DFT results

substitutional W on Al sites at the RuAl(110)/3C-SiC(111) interface (Si-terminated SiC) (substituting on the most compressed Al site, one solute atom per 1.64 nm², matched at 13:20 surface cells, rotated by 16.1°, SiC strained by 0.8% and -1.3%) was studied in DFT-r2SCAN (remark: not checked against measurements; an idealized interface, with no sites tried inside the SiC; the host has moments that may be an artifact), where its E_seg vs. substitutional solute in bulk RuAl (E_seg < 0: segregation favored) equals 0.32 eV.
Ni replacing Al at the Σ9 (221) symmetric tilt boundary about [1-10] in CsCl-type RuAl (area per solute atom of 0.80 nm²) was studied in DFT-r2SCAN (remark: not checked against measurements), where its E_seg at the most stable segregation site, relative to a substitutional site in bulk RuAl (negative if bound) equals -0.20 eV.
cobalt substituted for aluminum at the coincidence interface of RuAl(110) and oxygen-terminated alpha-quartz SiO2(0001) (1.26 nm² of interface per solute atom, surface cell ratio 10:6, relative rotation 0°, residual SiO2 strain 1.1% / -1%) was studied in DFT-PBEsol (remark: not checked against measurements; an idealized interface, with no sites tried inside the SiO2; the partner has distorted; the interface was relaxed in a higher electronic state), where its E_seg at the most stable segregation site, relative to a substitutional site in bulk RuAl (negative if bound) equals -0.30 eV.
Within DFT-r2SCAN, Ni_Ru substitutional defect at the coincidence-site interface of RuAl(110) and TiN(111) with N termination of TiN (substituting on the most compressed Ru site, one solute atom per 1.64 nm², matched at 13:21 surface cells, rotated by 11.3°, TiN strained by 1.7% and -1.2%) (remark: not checked against measurements; an idealized interface, with no sites tried inside the TiN) is found to have an E_seg vs. substitutional solute in bulk RuAl (E_seg < 0: segregation favored) of 0.20 eV.